I4/mmm In(101) on C2/m Sr2Ru3O10(100), fit 2 / r2SCAN+rVV10 / ideal work of separation: 1.84 J m⁻² / shortest interfacial contact distance: 2.06 Å / contact potential difference (CPD): -0.163 eV
monoclinic Lu(SeO3)F (space group P2_1/m) / r2SCAN+rVV10 / formation energy: -2.57 eV atom⁻¹
film of CaS (100) on LiF (100) / r2SCAN+rVV10 / ideal work of separation: 0.378 J m⁻² / shortest interfacial contact distance: 2.58 Å / interface dipole: 1.17 eV
BaSiN2 (010)/CeO2 (110) interface / r2SCAN+rVV10 with HSE06 band edges / valence band step from CeO2 to BaSiN2: 2.15 eV / conduction band step from CeO2 to BaSiN2: 2.81 eV
AlInN2 (100) [wurtzite (11-20)]/La2O2Se (01-11) interface / r2SCAN+rVV10 with HSE06 band edges / valence band step from La2O2Se to AlInN2: -0.401 eV / conduction band step from La2O2Se to AlInN2: -1.15 eV
rhombohedral ordered CdTe0.25S0.75 (space group R3m) / r2SCAN meta-GGA / formation energy: -0.71 eV atom⁻¹
HfSSe/Mo0.25W0.75Te2 van der Waals heterostructure / r2SCAN+rVV10 with HSE06 band edges (remark: unreliable, as it has next to no gap) / conduction band step from Mo0.25W0.75Te2 to HfSSe: -1.08 eV
film of Na2Te (111) on rhombohedral LaAlO3 (0001) / r2SCAN+rVV10 / ideal work of separation: 0.683 J m⁻² / shortest interfacial contact distance: 2.20 Å / interface dipole: 0.369 eV